Calculated properties

formula & symmetry & case & functional & remark & result \\
\hline
Ag₈Cu & - & (001)-oriented slab, about 11 Å thick ({311} on the underlying cubic axes) & DFT-PBEsol & - & lattice parameter along the a axis 2.869 Å; b-axis lattice constant 9.432 Å; mean NN distance 2.732 Å; thickness d from the bottommost to the topmost atom 9.233 Å \\
Bi₂FeAlO₆ & R3̄ & neutral Bi monovacancy (V_Bi), 40-atom cell & DFT-HSE06 & not the ground state; doubtful: the moment doesn't fit the electron count, so bands are partly filled on this k-mesh & calculated width of the largest electronic gap close to E_F 1.424 eV; calculated energy gap between occupied and unoccupied states 0.000 eV; total magnetic moment per cell 17.5 μ_B; highest spin moment of any atom 4.203 μ_B \\
LaSc₃Al₈ & Cm & - & r2SCAN+SOC & - & density of electronic states g(E) within roughly 0.4 eV on either side of the Fermi level 0.536 states/eV per atom \\
half-Heusler TiPtGe & F-43m & Lu substituting for Pt, 6.25% Lu & HLE16 & doubtful: the cell's symmetry or starting geometry may have kept it from a lower structure & total magnetic moment per cell 3.001 μ_B; highest spin moment of any atom 1.542 μ_B \\
Hf6VAs2 & P-62m & (10-10) surface, 6.4 Å film & r2SCAN+SOC & - & density of electronic states g(E) within roughly 0.2 eV on either side of the Fermi level 1.312 states/eV per atom \\
BaTiO3 & Amm2 & As substituting for Ti, 1 in 6 & DFT-r2SCAN & - & highest spin moment of any atom 0.177 μ_B \\
La₂NiGa₈ & Cmmm & - & DFT-HSE06 & - & density of electronic states g(E) within roughly 0.4 eV on either side of the Fermi level 0.343 states/eV per atom \\
Al₂WO₆ & P3̄1m & (112̄0)-oriented surface, 7.2 Å film & DFT-PBEsol & doubtful: the cell's symmetry or starting geometry may have kept it from a lower structure & ionisation energy 7.1 eV \\
V₉Mo₂ & C2/m & - & MACE-MPA-0 (machine-learned potential) & - & bulk modulus K 201 GPa \\
Au₂GeSb & Pmmn & (001)-oriented surface, 14.8 Å film & DFT-r2SCAN & - & electron work function 4.7 eV \\
thortveitite-type scandium digermanate & - & (110)-oriented surface, 10.3 Å film & r2SCAN+D3(BJ)-ATM & - & ionisation energy 7.7 eV \\
SrMg₂O₃ & Immm & (010)-oriented surface, 6.2 Å film & DFT-PBEsol & - & calculated band gap 2.1 eV \\
MgPtAs & F4̄3m & neutral Mg-on-Pt antisite defect (Mg_Pt), 48-atom cell & PBEsol+SOC & - & density of electronic states g(E) within roughly 0.4 eV on either side of the Fermi level 0.403 states/eV per atom \\
RhPd & P3m1 & (112̄0)-oriented surface, 6.8 Å film & DFT-r2SCAN & - & surface formation energy 2.1 J/m^2 \\
ZrSi₂ (zirconium disilicide) & C2/c & Co-for-Si substitution (Co_Si) (next to 2 Si and 6 Zr), 1 in 20 & PBEsol+DMFT & - & highest long-lived on-site d-electron moment in the paramagnetic (PM) phase 0.948 μ_B; max. instantaneous d moment 1.574 μ_B \\
Pd₄Pt₂Ge₃ & Amm2 & - & WC & doubtful: it includes the strain energy of another functional's geometry & Pt₂Ge–Pd₂Ge mixing energy (P6̄2m endmembers as reference) -29.92 meV/atom \\
Ni₄Cu₃Al₇ & Amm2 & - & vdW-DF-cx & - & density of electronic states g(E) within roughly 0.4 eV on either side of the Fermi level 0.271 states/eV per atom \\
Cd2Si2P3As & C2 & - & DFT-HSE06 & - & lattice parameter along the a axis 12.01 Å; b-axis lattice constant 5.729 Å; c-axis length 5.769 Å; lattice angle β of the conventional cell 118.1 degrees \\
RbBeF₃ & P2₁2₁2₁ & - & DFT-PBEsol & without LO-TO splitting & ω_max(Γ) 926 1/cm \\
Sc₂FeAu & P4/mmm & neutral Fe-on-Au antisite defect (Fe_Au), 32-atom cell, from the pure elements & PET-OMat-S (machine-learned potential) & - & ΔE_f 2.1 eV \\
WMoCr & P3m1 & - & DFT-PBEsol & - & bulk modulus K 291 GPa \\
InAl₂C & P6₃/mmc & Pb-for-In substitution (Pb_In), 1 in 8 & DFT-r2SCAN & - & lattice parameter along the a axis 3.142 Å; c-axis length 13.90 Å; doped-site bond distance d_avg, averaged over the 12 nearest neighbours 3.110 Å; change in average atomic volume 0.562 % \\
orthorhombic gadolinium scandium oxide & - & - & HISS & - & highest spin moment of any atom 6.927 μ_B \\
Ta2Pt & I4/mcm & - & DFT-r2SCAN & - & mean atomic volume 18 Å^3/atom \\